DFT results

BaNbP2O8 (C2/m) was studied in MACE-MPA-0 (machine-learned potential), where its bulk modulus B equals 61 GPa.